Simulation summary

compound; space group; case; functional; remark; IP [eV]
rhombohedral In2SeS; R3m; atomically thin sheet, 1 layer; PBE+D3; doubtful; 6.31